Simulation summary

Within DFT (PBEsol), TaMg (No. 221) is found to have a density of 9.424 g/cm³, a mean distance to the nearest neighbour of 2.864 Å, a lattice constant a of 3.307 Å and a mean distance from the Ta site to its 8 nearest neighbours of 2.864 Å.

In the lab, IrAsS (pyrite-type derivative) shows a density of 10.23 g/cm³ (298 K, X-ray density). Within DFT (LDA), IrAsS (Pmn21) is found to have a density of 10.03 g/cm³, a mean distance to the nearest neighbour of 2.348 Å, a lattice constant a of 3.694 Å, a lattice constant b of 4.649 Å, a lattice constant c of 5.768 Å and a mean distance from the As site to its 4 nearest neighbours of 2.395 Å.

Within DFT (PBE), Zn2SSe (No. 156) is found to have a density of 4.587 g/cm³, a mean distance to the nearest neighbour of 2.392 Å, a lattice constant a of 3.948 Å, a lattice constant c of 6.484 Å and a mean distance from the Zn site to its 4 nearest neighbours of 2.423 Å.

Within DFT (PBE), Ba2BiNbO6 (P4/mmm) is found to have a density of 6.890 g/cm³, a mean distance to the nearest neighbour of 2.269 Å, a lattice constant a of 4.329 Å, a lattice constant c of 8.651 Å and a mean distance from the Ba site to its 12 nearest neighbours of 3.062 Å.